DFT results

When the neutral V(Se) defect in Li2TlAlSe4 (space group I-4) (periodic cell with 32 atoms) is calculated with HISS, the theoretical largest Eg near the Fermi energy is 2.191 eV and the theoretical highest occupied to lowest unoccupied eigenvalue gap is 2.191 eV.
When the (110) surface of MnPd4Al5 (space group P4/mmm) (8.5 Å film) is calculated with r²SCAN, the magnetic moment is 0.3 Bohr magnetons per atom.
We ran r²SCAN+D3(BJ) on ZrS2IBr (space group P-1) and found that its conduction-band effective mass is 2.25 mₑ.
We ran r²SCAN-L on a neutral As-on-In antisite (next to 4 P) in In3Ga5P5As3 (space group Pmm2) (32-atom cell, from the pure elements) (remark: doubtful: it includes the strain energy of another functional's geometry) and found that its ΔEf is 2.2 eV.
We ran GGA-PBEsol on Ta2Mo (space group P4/mmm) and found that its compression modulus is 230 GPa.
We ran r²SCAN on the (010) surface of Sn6S2SeTe3 (space group C2/m) (film 19.3 angstroms in thickness) and found that its E_surf is 0.2 J/m^2.
When the (100) surface of HfGeSe (space group P4/nmm) (film 7.4 angstroms in thickness) is calculated with r²SCAN+D3(BJ)-ATM, the electron affinity χ is 4.5 eV.
We ran GGA-PBEsol on the neutral V(Mg) defect in CsRbMg2Sb2 (space group P4mm) (periodic cell with 24 atoms) (remark: doubtful: the moment doesn't fit the electron count, so bands are partly filled on this k-mesh) and found that its theoretical largest Eg near the Fermi energy is 0.832 eV and its theoretical highest occupied to lowest unoccupied eigenvalue gap is 0.000 eV.
When a (11-20)-oriented film of barium hexafluorotitanate (BaTiF6) (ca. 7 Å thick, outermost fluorine exchanged for bromine) is calculated with HSE, the theoretical lowest direct bandgap is 3.256 eV.
We ran r²SCAN on the (10-10) surface of Nb2ZnAl3 (space group P6_3/mmc) (film 4.4 angstroms in thickness) and found that its D(E) averaged from about 0.2 eV below to about 0.2 eV above EF is 0.939 states/eV per atom.
We ran GGA-PBEsol on Ga2AlAs3 (space group P31m) and found that its lowest zone-center optical phonon frequency (negative if imaginary) is 57.84 cm^-1.
We ran GGA-PBEsol on the Ru(Al) defect in chalcopyrite silver aluminium telluride (1 of 10 replaced) and found that its total spin moment ms of the cell is 1 Bohr magnetons and its max. atomic spin moment ms is 0.554 Bohr magnetons.
When the neutral Ti(i) defect in TiPt4Se5Te5 (space group P3m1) (45-atom supercell, referenced to the pure elements) is calculated with r²SCAN+D3(BJ), the ΔEf is -1.7 eV.
When Zr substituting for Ca in CaIrInGa2Al (space group Pmma) (1 in 4) is calculated with r²SCAN+rVV10, the ΔE_sub is 0.8 eV.
When Sc6S5 (space group C2/m) is calculated with SCAN+rVV10, the average volume per atom is 19 Å³/atom.
We ran vdW-DF3-opt2 on the (10-10) surface of Y3Ni2CuAl3 (space group P-62m) (film 18.1 angstroms in thickness) and found that its D(E) averaged from about 0.2 eV below to about 0.2 eV above EF is 0.738 states/eV per atom.
When the Ge(Bi) defect in Ba3BiO (space group Pm-3m) (1 of 8 replaced) is calculated with r²SCAN (remark: doubtful), the ΔE_sub is 0.9 eV.
We ran r²SCAN on BaLaO (space group P4/nmm) and found that its unit cell dimension a is 4.207 Å and its unit-cell parameter c is 13.67 Å.
We ran DD-r²SCANH+SOC on ordered CdSe0.5Te0.5 (space group Cm) and found that its theoretical largest Eg near the Fermi energy is 1.429 eV and its theoretical highest occupied to lowest unoccupied eigenvalue gap is 1.429 eV.
We ran HSE on YTaN2O (space group Pmc2_1) and found that its formation energy from the elements is -2.1 eV/atom.
We ran HSE06+D3 on an ultrathin sheet of InGa2Te3 (space group C2/m) (2-layer slab) and found that its ionization energy is 5.4 eV.
We ran r²SCAN on the (100) surface of silver zinc phosphate (AgZnPO4) (space group I-4) (film 10.2 angstroms in thickness) and found that its electron affinity χ is 4.6 eV.
We ran WC on the (100) surface of Pd3Ag4 (space group Immm) (film 7.0 angstroms in thickness) and found that its WF is 4.4 eV.
When Ta2Nb5MoAsP7 (space group P1) (far pair) is calculated with GGA-PBEsol, the energy of the pair relative to the two isolated defects is 0.000 eV.
When CaCdOS (space group Pmm2) is calculated with GGA-PBEsol, the formation energy from the elements is -1.7 eV/atom.
We ran mBEEF on CrV2S4 (space group P-1) (remark: doubtful) and found that its D(E) averaged from about 0.4 eV below to about 0.4 eV above EF is 0.194 states/eV per atom and its max. atomic spin moment ms is 2.786 Bohr magnetons.
We ran PBEsol+DMFT on a neutral S vacancy in CsFeS2O8 (space group P-3) (36-atom cell) (remark: not the ground state) and found that its largest local d moment surviving at long times in the paramagnet is 4.735 Bohr magnetons and its maximum equal-time d-shell moment is 4.760 Bohr magnetons.
When the neutral V(Sc) defect in Sc2CrSbO8 (space group Cmmm) (periodic cell with 24 atoms) is calculated with r²SCAN, the mean outward NN displacement Δr around the defect is 0.085 Å and the largest displacement of a host atom is 0.305 Å.
When the neutral Ni(Sb) defect (next to 3 Ni and 1 Sb) in Ni3AuSb8 (space group R-3) (periodic cell with 48 atoms) is calculated with BEEF-vdW, the D(E) averaged from about 0.4 eV below to about 0.4 eV above EF is 0.469 states/eV per atom.
When NiBi4 (space group P4/nbm) is calculated with SevenNet-0 (machine-learned potential), the elastic stiffness c11 is 84.18 GPa, the elastic stiffness c12 is 34.87 GPa, the elastic stiffness c13 is 15.94 GPa, the elastic stiffness c33 is 51.80 GPa and the elastic stiffness c44 is -0.05 GPa.
We ran BLYP on the (010) surface of WSi2C3 (space group Imm2) (4.8 Å film) (remark: doubtful: it includes the strain energy of another functional's geometry) and found that its E_surf is 1.5 J/m^2.
We ran r²SCAN on a neutral Ag-on-Hf antisite (next to 9 Ag and 1 Pd) in Hf2PdAg3 (space group P4mm) (24-atom cell) and found that its D(E) averaged from about 0.4 eV below to about 0.4 eV above EF is 0.388 states/eV per atom.